DFT results

With r²SCAN with HSE06's shift, we obtain for amorphous Te$_{0.49}$Se$_{0.4}$Sb$_{0.11}$ (remark: a learned potential made the glass) a refractive index at 1550 nm of 4.225.
With r²SCAN with HSE06's shift, we obtain for amorphous Y45Nb29Hf26 oxide (remark: a learned potential made the glass) a theoretical Tauc gap of 4.48 eV and a refractive index at 633 nm of 2.070.
With r²SCAN with HSE06's shift, we obtain for amorphous Te$_{0.51}$Ge$_{0.27}$As$_{0.12}$Sb$_{0.1}$ (remark: a learned potential made the glass) a refractive index at 1550 nm of 4.441.
With r²SCAN with HSE06's shift, we obtain for amorphous Ta$_{0.8}$Si$_{0.09}$Zr$_{0.06}$Hf$_{0.05}$O$_{x}$ (remark: a learned potential made the glass) a theoretical Tauc gap of 4.71 eV and a refractive index at 633 nm of 2.046.
With r²SCAN with HSE06's shift, we obtain for amorphous Hf$_{0.74}$Si$_{0.19}$Al$_{0.07}$O$_{1.96}$ (remark: a learned potential made the glass) a theoretical Tauc gap of 5.72 eV and a refractive index at 633 nm of 1.937.
With r²SCAN with HSE06's shift, we obtain for amorphous Si$_{0.69}$Ca$_{0.18}$P$_{0.13}$O$_{1.88}$ (remark: a learned potential made the glass) a theoretical Tauc gap of 7.16 eV and a refractive index at 633 nm of 1.527.
Calculations on amorphous Ta$_{0.91}$Te$_{0.09}$O$_{x}$ with r2SCAN (remark: a learned potential made the glass) yield a static dielectric constant of 18.4.
Calculations on Si–Y–B–O glass (20.5 at.% Si, 10.8 at.% Y, 4.7 at.% B and 64.1 at.% O) with r²SCAN+rVV10 (remark: a learned potential made the glass) yield a density of 3.234 g/cm³, a Young's modulus of 72.4 GPa, a mean coordination of the cations of 4.67, a mean bond length of 1.909 Å and a formation energy of -3.18 eV/atom.
With r²SCAN+rVV10, we obtain for amorphous Hf$_{0.79}$Ta$_{0.21}$O$_{x}$ (remark: a learned potential made the glass) a density of 8.926 g/cm³, a Young's modulus of 125 GPa, a mean coordination of the cations of 6.20, a mean bond length of 2.075 Å and a formation energy of -3.56 eV/atom.
With r2SCAN, we obtain for amorphous Se$_{0.48}$As$_{0.39}$Te$_{0.13}$ (remark: a learned potential made the glass) a static dielectric constant of 13.1.
With a learned potential, we obtain for amorphous silicon lanthanum yttrium oxynitride (Si$_{0.51}$La$_{0.31}$Y$_{0.18}$O$_{0.933}$N$_{0.548}$) a density of 4.592 g/cm³, a number density of 71.47 atoms/nm³ and a mean coordination of the cations of 5.446.
With r²SCAN+rVV10, we obtain for amorphous Ge45Se42Te13 (remark: a learned potential made the glass) a density of 4.835 g/cm³, a Young's modulus of 25.8 GPa, a mean coordination of 2.89, a mean bond length of 2.517 Å and a formation energy of -0.103 eV/atom.
Calculations on amorphous Hf$_{0.66}$Sc$_{0.34}$O$_{1.83}$ with r²SCAN+rVV10 (remark: a learned potential made the glass) yield a density of 7.703 g/cm³, a Young's modulus of 132 GPa, a mean coordination of the cations of 6.13, a mean bond length of 2.101 Å and a formation energy of -3.75 eV/atom.
Calculations on amorphous silicon aluminum oxynitride (Si$_{0.72}$Al$_{0.28}$O$_{1.262}$N$_{0.399}$) with r²SCAN+rVV10 (remark: a learned potential made the glass) yield a density of 2.642 g/cm³, a Young's modulus of 118 GPa, a mean coordination of the cations of 4.09, a mean bond length of 1.704 Å and a formation energy of -2.48 eV/atom.
Calculations on amorphous Zn$_{0.5}$In$_{0.36}$W$_{0.14}$O$_{1.46}$ with r2SCAN (remark: a learned potential made the glass) yield a static dielectric constant of 14.5.
With r2SCAN, we obtain for amorphous Al$_{0.5}$Si$_{0.34}$B$_{0.16}$O$_{1.67}$ (remark: a learned potential made the glass) a static dielectric constant of 6.07.